Simulation summary

Crystal, System, Method, Remark, "E(+1/0) − Ev, orthorhombic Hf0.5Zr0.5O2 [eV]", (+1/0) transition level below the conduction band minimum of orthorhombic Hf0.5Zr0.5O2 [eV], +1/0 CTL referenced to the VBM of amorphous Al2O3 [eV], "Ec − E(+1/0), amorphous Al2O3 [eV]"
interstitial H near the interface of orthorhombic Hf0.5Zr0.5O2(100) on amorphous Al2O3, "0.1 Å into the amorphous Al2O3 from interface 1, bonded to 1 O at charge +1, bonded to 2 Al at charge -1", HSE06, "one site in one model; a metastable level; the H stays a proton, with its electrons on the stack's own atoms; this method missed its lab check", 5.13, 0.43, 4.80, 0.64